Calculations on GaPb$_5$STe$_5$ (P1, #1) (distant dopant pair) with DFT-HSE06 (remark: doubtful: it includes the strain energy of another functional's geometry) yield an E(pair) − E(isolated defects) of -0.594 eV. Calculations on TaRh$_4$Al$_5$ (P4/mmm, #123) with DFT-PBEsol yield a density of states within about 0.2 eV of the Fermi energy of 0.315 states/eV per atom, a VRH shear modulus G of 104.4 GPa, a Young's modulus (Voigt–Reuss–Hill average) of 266.8 GPa, a single-crystal elastic constant C11 of 348.9 GPa, a single-crystal elastic constant C12 of 116.9 GPa and a single-crystal elastic constant C13 of 148.7 GPa. Calculations on a thin (11-20)-oriented layer of HgGeS (≈9 Å thick, Ge → Pb substitution at the outermost Ge sites) with DFT-r2SCAN yield an ionization potential (IP) of 4.2 eV. Calculations on CuGeNO (Pmc2$_1$, #26) with DFT-PBEsol (remark: doubtful) yield an orientationally averaged effective hole mass (harmonic average) of 1.167 m_0.